[DFT (PBEsol)] β-Si3N4(0001) with 6.0 NH2 and 6.0 NH per nm², band of the symmetric C-H stretch of CH3 bonded to N (mixed with the C-H stretch of CH2 bonded to C and N; one mode per cell) at the reacting site before the step N-Hf(NH2)(NEtMe)2* + NH3 → N-Hf(NH2)2(NEtMe)* + HNEtMe (earlier: Hf(NEtMe)4 binds at N-H and loses NEtMe as HNEtMe, then NH3 replaces the grafted group's NEtMe with NH2, releasing HNEtMe), 1.5 nm² cell (remark: such values missed their lab check in r2SCAN+rVV10): harmonic vibrational wavenumber ν̃ = 2842 cm-1
[PBEsol on r²SCAN geometries] an extra Rh atom in amorphous Al2SiO5, mean over cells' lowest sites (remark: not checked against measurements; a learned potential made the glass; this method may prefer other sites): charge-state transition level (2+/+) referenced to the VBM = 1.13 eV, charge-state transition level (+/0) referenced to the VBM = 2.07 eV
[DFT (LDA)] In-doped wurtzite GaN with In on 8.33% of cation sites, (0001) film at +2% biaxial strain, one quasi-random Ga44In4N48 cell, uniform polarization reversal through the layered hexagonal structure (remark: not checked against measurements): switching barrier E_b = 471.0 meV per formula unit, energy difference between the reversed and initial states at fixed dopant positions = 0.0 meV per formula unit, P_sp (half the switching charge along c) = 126.1 μC cm⁻²
[r²SCAN+rVV10] unpassivated clean InSb(110) surface, neutral As atom on Sb's site, 1.80 nm² cell (remark: this method missed its lab check): ΔE_seg from layer 6 to the surface layer, negative when the atom prefers the surface layer = 0.11 eV, subsurface segregation energy from layer 6 to layer 2, negative if favored = -0.03 eV, 6th-to-3rd-layer segregation energy, negative when segregation is favoured = 0.05 eV, segregation energy from layer 6 to layer 4, negative if favorable = 0.00 eV
[HISS] C on O's site with added H near the interface of amorphous Al2O3 on amorphous In3GaZn2O8, 2.3 Å into the amorphous In3GaZn2O8 from interface 1 (remark: one site in one model; one charge is only metastable; includes a wider rearrangement of the stack; its depth differs with its charge; the same calculation in HSE06 missed its lab check): thermodynamic transition level ε(+3/+2) relative to the valence band maximum of amorphous In3GaZn2O8 = 4.69 eV
[RPBE//rev-vdW-DF2] reaction Nb(Cp)* → Nb(cyclo[CCHCHCHCH])* + H* on Si-terminated NbSi2(10-12) precovered with 15.6 Si per nm², 1.53 nm² cell (remark: the surface itself rearranges; the layer rearranges into a lower form than its reference; an adsorbed state may be short-lived; the layer has a lower arrangement that the search missed; the saddle has no imaginary mode on a rigid slab; counts from the reactant's rearranged layer; the layer is metastable; the barrier may be too low, as DFT didn't follow the whole path; the saddle is mainly another motion than the bond's breaking): barrier height from the adsorbed reactant to the transition state = 1.61 eV
[DFT (r2SCAN)] 4H-SiC, C–Si complex (CSi–SiC), 4H polytype, charge +1, Cs symmetry, local vibrational mode: the 5th highest of 5, mostly of atoms other than the defect's C and Si, in a phonon gap: fraction of the mode's kinetic energy on one C atom 1.67 Å from the defect C atom = 0.22, fraction of the mode's kinetic energy on one C atom 1.66 Å from the defect C atom = 0.17, mode kinetic energy fraction on the larger contributor of 2 nearby C atoms = 0.09, squared amplitude of the normalized mass-weighted eigenvector on a nearby C atom (smaller value of 2 such atoms) = 0.06, proportion of the vibrational mode's kinetic energy localised on the silicon of the defect = 0.02
[DFT (r2SCAN)] Ti2AlN [P6_3/mmc], MAX-phase structure, in tension along [0001], other stresses relaxed: lateral strain in the [2-1-10] direction at 15% elongation = -1.9 %, lateral strain in the [2-1-10] direction at 17.5% elongation = -2.0 %, lateral strain in the [2-1-10] direction at 20% elongation = -2.1 %, lateral strain in the [2-1-10] direction at 22.5% elongation = -2.1 %, lateral strain in the [2-1-10] direction at 25% elongation = -2.2 %
[PBEsol ΔSCF on r²SCAN+rVV10 geometries] hydroxylated w-ZnO(0001) with a bridging OH coverage of 5.6 nm⁻², surface Zn atom (bonded to 3 O, and to F of the adsorbate; 1.5 Å below the adsorbate-free surface's top heavy atom) beside intact adsorbed BF3, coverage 0.92 per nm² (remark: its lab check passed, but had no case like this; the slab has an unscreened polarization field; the slab's own field lowers the top's lines by roughly 0.2 eV against the substrate's; a bond of the surface opens): Zn 2p3/2 CLS relative to the substrate component = 0.33 eV
[r²SCAN+rVV10] Al(111) with no preadsorbed species, band of the Al-N stretch of N bonded to Al and two C (mixed with the symmetric N-C stretch of CH3 bonded to N; one mode per cell) at the reacting site after the step SiMe3(NMe2) → SiMe3* + NMe2*, 1.1 nm² cell (remark: not checked against measurements; the product may have lower forms): IR intensity per cell with the field normal to the surface = 1.5 km/mol
[PBE0-D3(BJ)//ωB97X-D3(BJ)] intermediate of the gas-phase ligand exchange Ga(CH3)3 + Al(N(CH3)2)3 → Ga(N(CH3)2)(CH3)2 + Al(N(CH3)2)2(CH3), singlet, with both the old and the new bonds (remark: not checked against measurements): relative enthalpy at 298 K (vs. separated reactants) = -110.8 kJ/mol
[r²SCAN on HSE06 geometries] HfZrO4 [Pc], Sc on Hf's site next to a vacancy of O, polar orthorhombic phase, Hf and Zr in alternate (001) planes, charge +2, spin 1/2, on the O site with 2 Hf and 1 Zr at a mean 2.11 Å, about C1 symmetry, nucleus: Sc with 6 O at 2.05 to 2.24 Å, part of the defect, 2.24 Å from the atom with the most spin (remark: not checked against measurements; the sign means little, as η is near 1): eQV_zz/h at the ⁴⁵Sc nucleus = -32.1 MHz
[r²SCAN+rVV10//rev-vdW-DF2] Al(CH3)2Cl on Al-terminated Al3Ti(110) with a preadsorbed N(CH3)2 density of 3.6 × 10¹⁴ cm⁻², 1.4 nm² cell (remark: the same calculation in rev-vdW-DF2 missed its lab check on clean surfaces; an adsorbed state may be short-lived; an adsorbate has partly split; it binds differently on the clean surface): ΔE_ads relative to the clean surface (positive = weaker adsorption) = 0.50 eV
[PBEsol ΔSCF on r²SCAN+rVV10 geometries] fluorinated monoclinic HfO2(001), with 7.6 bridging F per nm², surface Hf atom (bonded to 4 O and 2 F, and to O of the adsorbate; 1.0 Å below the adsorbate-free surface's top heavy atom) beside intact adsorbed HCOOH, coverage 0.95 per nm² (remark: its lab check passed, but had no case like this; one of several forms of this termination; the surface is metastable, as it has a lower form; less sure for a transition metal in a compound): Hf 4f7/2 CLS relative to the substrate component = 0.33 eV
[r²SCAN+rVV10] tetragonal-phase (P4mm) PbTiO3(001) with RuO2-terminated SrRuO3(001) top and bottom contacts shorted together, 17 cation planes thick, ending in PbO, cubic perovskite SrRuO3 strained to fit the film, abrupt single-domain model, with Ca in place of all the outermost cations at its top interface, polarized away from the top interface (remark: not checked against measurements; sensitive to spin; a band edge is near the Fermi level in r2SCAN+rVV10, so carriers may spill into the film): D at the film center = 59.8 μC cm⁻²
[DD-PBE0] F_O in amorphous In-Zn oxide (In:Zn = 1:2), at an O site originally bonded to Zn at 1.93 Å, Zn at 2.07 Å, Zn at 2.07 Å, Zn at 2.15 Å, Zn at 2.16 Å, Fermi level at the conduction band minimum, against ½F2 and ½O2 (remark: a learned potential made the glass; not checked against measurements; one site in one model): energy required to form the defect in charge state +1 = -1.01 eV